DFT results

## MnFeAs (space group Pnma)
GGA-PBE results
maximum on-site magnetic moment: 3.08 μB
J_s: 1.13 T
absolute value of the spin polarization at E_F: 8 %
energy of the lowest non-ferromagnetic order relative to the ferromagnetic state: 22 meV per magnetic atom
measured: MnFeAs (Cu2Sb type, P4/nmm): ordered moment 3.6 μB (for Mn, M(II) site, mainly Mn)